Computed values

inverse spinel magnesium gallate (Imma)
functional: r²SCAN
Bader volume averaged over Mg sites: 4.3 Å³
Bader volume averaged over Ga sites: 7.8 Å³
Bader volume averaged over O sites: 12.7 Å³

CuNi3 (Imm2)
functional: r²SCAN
Ni 3d PDOS per atom integrated over occupied states: 8.8
centroid of the occupied Ni 3d PDOS (E_F = 0): -2.10 eV
Cu 3d PDOS per atom integrated over occupied states: 9.8
centroid of the occupied Cu 3d PDOS (E_F = 0): -2.99 eV

PuCdNa2S4 (P2/m)
functional: r²SCAN shifted to the HSE06 gap
index of refraction at 39° to the a-axis for a wavelength of 589 nm: 2.33
index of refraction at 589 nm for light polarized 20° from the c-axis: 2.68
refractive index along the b axis at 589 nm: 2.67

VRh3S4 (P-43m)
functional: r²SCAN
electronic density of states at the Fermi level N(E_F): 0.33 per eV per atom